isotropic Eliashberg theory in r2SCAN run on trigonal As1 S2 Sc3 in #164, spin-orbit: if heavy finished: isotropic Migdal–Eliashberg critical temperature = 1.5 K
isotropic Eliashberg theory in r2SCAN run on HfP in Fm-3m finished: isotropic Migdal–Eliashberg critical temperature = 5.0 K
isotropic Eliashberg theory in r2SCAN run on SrCaSi4 in I-4m2, spin-orbit: if heavy finished: isotropic Migdal–Eliashberg critical temperature = 0.3 K
isotropic Eliashberg theory in PBEsol run on tetragonal N5 Ta4 in #87 finished: isotropic Migdal–Eliashberg critical temperature = 5.1 K
isotropic Eliashberg theory in r2SCAN run on In3Se4 in Fd-3m finished: isotropic Migdal–Eliashberg critical temperature = 4.9 K
isotropic Eliashberg theory in r2SCAN run on D022 niobium trialuminide finished: isotropic Migdal–Eliashberg critical temperature = 0.0 K; vs lab value: NbAl3 (tI8 (Al3Ti type), I4/mmm): superconducting temperature 0.64 K
isotropic Eliashberg theory in r2SCAN run on cubic As3 Pd1 in #204 finished: isotropic Migdal–Eliashberg critical temperature = 3.9 K
isotropic Eliashberg theory in r2SCAN run on rhombohedral P1 S1 Y2 in #166, spin-orbit: if heavy finished: isotropic Migdal–Eliashberg critical temperature = 0.0 K